Computed values

Q: What does DFT (PBEsol) give for Hf2RuNi [P4/mmm]?
A: The volume is 16.0 Å³ per atom.

Q: What does DFT (PBEsol) give for VTi3Si4 [Pmmm]?
A: The longest distance from V to its first shell of neighbours is 2.793 Å.

Q: What does PET-OMat-S (machine-learned potential) give for ordered Al0.75In0.25 [I4/mmm] (biaxially strained by -1% in the (001) plane)?
A: The energy relative to the unstrained cell is 0.971 meV/atom and the mean in-plane stress, positive in tension is -0.772 GPa.

Task: estimate the DFT (r2SCAN) result for B2NP [R3m] (remark: doubtful: it includes the strain energy of another functional's geometry).
Answer: formation energy -0.34 eV per atom

Task: estimate the DFT (r2SCAN) result for Al3P2As [P3m1].
Answer: electron effective mass 0.33 electron masses

Task: estimate the DFT (PBEsol) result for ordered AlP0.5As0.5 [R3m].
Answer: volume 21.7 Å³ per atom

Q: What does DFT (PBE) give for Hf3GeO8 [P-4m2] (at 12 gigapascals)?
A: The hole mass (harmonic mean over directions) is 1.265 m_e.

Q: What does LAK give for hexagonal Ag2O [P-3m1] (+4.5% biaxial strain in the (0001) plane)?
A: The density of states within about 0.2 eV of the Fermi level is 0.524 states/eV per atom, the mean Fermi velocity is 3.258 10⁵ m/s, the energy relative to the unstrained cell is 7.473 meV/atom and the mean in-plane stress, positive in tension is 1.350 GPa.